Simulation summary

hexagonal RbScSe$_{2}$O$_{6}$ (P6$_{3}$mc), F at the O position (4-fold site), substituted fraction x = 1/24 by SevenNet-l3i5+D3(BJ) (machine-learned potential) => substitution energy -0.8 eV
LaCoGa6 (P4/mmm), Al substituting for Ga (next to 2 Co and 3 Ga), 1 in 24 by DFT-LDA (remark: doubtful: it includes the strain energy of another functional's geometry) => substitution energy -0.2 eV